Calculations on Sb substituting for Si at the coincidence interface of Si-terminated CoSi2(111) with two sheets of graphene (one solute atom per 1.10 nm², matched at 3:7 surface cells, rotated by 10.9°, graphene strained by 0.1% and 0.1%) with r²SCAN+rVV10 (remark: not checked against measurements; an idealized interface, with no sites tried inside the graphene) yield a free-surface segregation energy from a substitutional site in bulk CoSi2 (negative if bound) (solute on the graphene fracture surface) of 2.46 eV.